When tetragonal rubidium aluminate (I-42d) is calculated with r2SCAN+rVV10, the maximum phonon frequency ω_max at the Gamma point (no NAC) is 892 cm^-1, the dominant Raman peak position (120–400 cm⁻¹ window) is 234 cm^-1, the dS/dΩ of the strongest Raman line within 120–400 cm⁻¹ is 10.3 10⁻⁹ per cm and steradian, the total Raman efficiency S_tot in the 120–400 cm⁻¹ window without LO lines is 11.3 10⁻⁹ per cm and steradian and the Raman area ratio A_peak/A_total (strongest peak within 120–400 cm⁻¹ over full spectrum) is 55 %.
When orthorhombic Na₄TiO(PO₄)₂ (Aem2) is calculated with DFT (r2SCAN), the V/N is 13 Å³/atom.
When monoclinic LiSmP₄O₁₂ (C2/c) is calculated with DFT (r2SCAN), the E_form is -2.7 eV atom⁻¹.
When cubic ThBi (Fm-3m) is calculated with linear response in PBEsol, the electron-phonon coupling constant λ is 0.38.
When monoclinic TlCa₂AsTe₄ (Cm) is calculated with r2SCAN+rVV10, the E_form is -1.0 eV atom⁻¹.
When Fe4ZnB4 (Pmmn) is calculated with PBEsol, at 300 K with vibrations, the PBEsol volume at 300 K including vibrational effects is 8.46 Å³/atom.
When cubic LiSrIrH₆ (F-43m) is calculated with at 0 K, LDA, the largest clamped electro-optic coefficient is 2.83 pm/V, the largest product of refractive index cubed and clamped Pockels coefficient is 24.6 pm/V and the highest ratio of constant-strain n³r to relative permittivity along the field is 1.66 pm/V.
When tetragonal Mg₂Hg₂In (I4mm) (wavelength: 250, thickness: 10) is calculated with DFT (PBE), the smallest principal value of ħω_p is 7.67 eV, the R at 250 nm is 84 %, the −Re(ε)/Im(ε) at a wavelength of 250 nm is 4.47, the lightness index L* is 95, the redness (a*) is 0.00 and the b* is 0.00.